Computed values

| Formula | System | Functional | Remark | Stacking energy relative to AbbA BaaB [meV per unit cell] |
|---|---|---|---|---|
| AP-stacked bilayer of GaSe-structured AlTe with the AbbA CbbC stacking sequence | stacking notation starts at the bottom, capitals mark anions | r²SCAN+rVV10 | not checked against measurements | 2.90 |